DFT results

crystal & case & functional & remark & energy of the parent bulk crystal relative to the bulk monoclinic (P21/c) phase [meV per cation] \\
\hline
free-standing (110) slab of tetragonal (P42/nmc) HfO₂ with 8 cation layers & indexed with a = 3.6 Å, b = 3.6 Å, c = 5.2 Å, coverage of 2 H₂O per 26 Å² on each surface & LDA on r2SCAN+rVV10 geometries & not checked against measurements & 114.6 \\
free-standing (001) slab of tetragonal (P42/nmc) Hf₀.₅Zr₀.₅O₂ with 6 cation layers & indices in the a, b, c = 3.6, 3.6, 5.2 Å setting, Hf/Zr alternating plane by plane, after adsorption of 3 H₂O per side per 26 Å² cell & r2SCAN on r2SCAN+rVV10 geometries & not checked against measurements & 113.7 \\
Pbcn ZrO₂ (110) slab in vacuum (4 cation layers) & indexed with a = 5.0 Å, b = 5.6 Å, c = 5.2 Å, coverage of 2 H₂O per 39 Å² on each surface & r2SCAN+rVV10 & not checked against measurements & 142.5 \\